CuIn [P63/mmc], +3% uniaxial strain along [1-100], other dimensions held by DFT-LDA => near-Fermi-level density of states (DOS, window half-width ≈ 0.2 eV) 0.419 states/eV per atom, mean carrier speed at the Fermi energy 10.59 10⁵ m/s, strain-induced change in total energy 5.868 meV atom⁻¹, tension-positive uniaxial stress 3.406 GPa
α-PbBiVO5, at 10 GPa by r2SCANh => calculated E_gap 3.5 eV
TiW2Sb [P42/mmc] by r2SCAN+D3(BJ) => cell volume per atom 16 Å³/atom
HfPtS2 [R-3m] by DFT-LDA => E_f -1.0 eV/atom
Lu2S2Te [Immm] by MACE-MPA-0 (machine-learned potential) => cell volume per atom 28 Å³/atom
MnCdCl2 [C2/m] by HISS => total magnetic moment per atom 0.0 Bohr magnetons per atom
Cd2SnGeAs4 [I-42m] by hybrid DFT (HSE06) => E_f -0.1 eV/atom
Mg2Cd2Zn2Se3S3 [P1] by DFT (r2SCAN) => avg. distance from S to its 4 NNs 2.464 angstrom